[r2SCAN on HSE06 geometries] silicon (Si), Nb_i defect, +1 charge state, spin-1, near-C_3v symmetry (remark: sensitive to the k-mesh): net spin magnetization summed over all Nb sites = 0.73 electrons, net spin magnetization summed over all Si sites = 1.26 electrons